Simulation summary

| crystal | system | method | remark | result |
|---|---|---|---|---|
| Fe_2 on fully CH₃-terminated Si(111) (one CH₃ on each top Si atom) | lowest form found, unreacted with the surface | r2SCAN+rVV10 | this method missed its lab check; an atom lies within the surface; the lowest form lies wholly beneath the top layer; the flat form isn't level | energy per atom relative to the bulk metal 1.57 eV; binding energy per atom against free atoms (positive if bound) 3.31 eV |
| a 5-atom Nb cluster on bare monoclinic HfO2(-111) | lowest form found, unreacted with the surface | rev-vdW-DF2 | the same calculation in r2SCAN+rVV10 missed its lab check | energy per atom relative to the bulk metal 1.92 eV; energy to split into adsorbed clusters of 3 and 2 atoms 2.83 eV |
| Re_5 on single-layer MoSe₂ | lowest form found, unreacted with the surface | rev-vdW-DF2 | the same calculation in r2SCAN+rVV10 missed its lab check | energy per atom relative to the bulk metal 3.48 eV; binding energy per atom against free atoms (positive if bound) 4.60 eV |
| Ni_4 cluster on the clean wurtzite ZnO(101̄0) surface | lowest form found, unreacted with the surface | r2SCAN+rVV10 | this method missed its lab check; the program warned about an electronic state; the flat form isn't level | energy per atom relative to the bulk metal 1.58 eV; binding energy per atom against free atoms (positive if bound) 3.27 eV; energy to split into adsorbed clusters of 2 and 2 atoms 0.74 eV |
| Al 4-atom cluster supported on TiN(111) with a complete F layer occupying the next layer of N sites | lowest form found, unreacted with the surface | r2SCAN+rVV10 | this method missed its lab check; rests on an intact structure that is metastable against reacting with the surface; an idealized termination | energy per atom relative to the bulk metal 1.98 eV; binding energy per atom against free atoms (positive if bound) 1.75 eV; energy to split into adsorbed clusters of 2 and 2 atoms 2.35 eV |
| Fe_6 on single-layer MoTe₂ | lowest form found, unreacted with the surface | r2SCAN+rVV10 | this method missed its lab check; a larger cell may hold a lower, longer shape | energy per atom relative to the bulk metal 2.03 eV; binding energy per atom against free atoms (positive if bound) 2.85 eV |
| Pd ad-cluster of 6 atoms on a freestanding MoS₂ sheet one layer thick, lacking one in 16 of its top S atoms | lowest form found, unreacted with the surface | rev-vdW-DF2 | the same calculation in r2SCAN+rVV10 missed its lab check | energy per atom relative to the bulk metal 0.93 eV; binding energy per atom against free atoms (positive if bound) 3.09 eV |
| a 4-atom W cluster on bare rutile TiO2(110) | lowest form found, unreacted with the surface | r2SCAN+rVV10 | this method missed its lab check; depends on the slab's thickness | energy per atom relative to the bulk metal 2.82 eV; binding energy per atom against free atoms (positive if bound) 5.53 eV |